Computed values

a-InGaZnO4 at a low density of 5.53 g/cm³, O atom (bonded to 2 In and 1 Ga at 1.87 to 2.10 Å), non-defective cell, melt-quench realization 4
functional: r2SCAN
remark: such values missed their lab check; a learned potential made the glass
¹⁷O quadrupole coupling C_Q (eQV_zz/h): 5.36 MHz
η (EFG): 0.61